Computed values

- Na₃AuTe₂ (R3̄c): r²SCAN hole effective mass (harmonic mean over directions) 0.820 m_e